Relaxed structures from a DFT study of these cases:
- a layer of atomic N on the Si-terminated tetragonal WSi2(112) surface; 4.8 N atoms/nm²
- subsurface interstitial N under the Si-terminated tetragonal WSi2(112) surface
- inward diffusion of N at the Si-terminated tetragonal WSi2(112) surface
- outward diffusion of N at the Si-terminated tetragonal WSi2(112) surface
- the transition state for diffusion of N into the Si-terminated tetragonal WSi2(112) surface

They can include metastable forms, forms that only their symmetry keeps from distorting, and reference structures, such as a clean host or a free molecule. Many lattices were held, and may come from another functional. Learned potentials proposed many of the starting structures, and made any amorphous part.

A slab (4 N, 48 Si and 20 W atoms), relaxed in rev-vdW-DF2 with the first 20 atoms held:
72
Lattice="9.1245 0 0 -4.5622 9.0855 0 0 0 24" pbc="T T F"
Si 2.281 3.577 5.5
Si 6.843 3.577 5.5
Si -2.281 8.12 5.5
Si 2.281 8.12 5.5
Si 0 2.423 6.17
Si 4.562 2.423 6.17
Si 0 6.966 6.17
Si 4.562 6.966 6.17
W 2.281 1.302 6.821
W 6.843 1.302 6.821
W -2.281 5.844 6.821
W 2.281 5.844 6.821
Si 0 0.18 7.473
Si 4.562 0.18 7.473
Si 0 4.723 7.473
Si 4.562 4.723 7.473
Si 2.281 3.569 8.143
Si 6.843 3.569 8.143
Si -2.281 8.111 8.143
Si 2.281 8.111 8.143
W -0.002 2.439 8.826
W 4.564 2.444 8.807
W 0.003 6.978 8.82
W 4.559 6.979 8.811
Si 2.282 1.299 9.413
Si 6.838 1.302 9.423
Si -2.281 5.84 9.414
Si 2.28 5.841 9.415
Si -0.001 0.155 10.108
Si 4.563 0.15 10.115
Si -0.002 4.69 10.114
Si 4.565 4.689 10.132
W 2.272 3.567 10.769
W 6.828 3.564 10.787
W -2.272 8.109 10.755
W 2.287 8.112 10.773
Si 4.566 7.006 11.423
Si -0.011 2.437 11.464
Si 4.527 2.405 11.468
Si 0.024 6.983 11.467
Si 2.264 1.242 12.107
Si 6.811 1.289 12.109
Si 2.31 5.812 12.078
Si -2.227 5.854 12.071
W 4.557 0.08 12.765
W -0.003 0.16 12.767
W 0.011 4.694 12.76
W 4.637 4.821 12.751
N 4.19 2.848 13.225
Si 2.381 3.449 13.363
Si 6.901 3.546 13.389
Si -2.28 8.063 13.387
Si 2.307 8.06 13.38
Si 0.021 2.366 14.149
Si 4.597 6.941 14.144
Si 0.004 6.915 14.186
W 2.219 1.187 14.73
W 6.868 1.233 14.701
W -2.268 5.793 14.695
W 2.34 5.767 14.656
Si 4.629 2.376 14.836
Si -0.012 0.12 15.414
Si -0.14 4.622 15.358
Si -0.146 9.077 15.391
Si 4.374 4.65 15.632
Si 6.985 3.435 16.041
Si 2.505 7.939 15.985
Si -2.393 8.006 15.967
Si 2.389 3.357 16.153
N 5.889 0.088 16.313
N 1.297 4.719 16.264
N 5.936 4.806 16.355
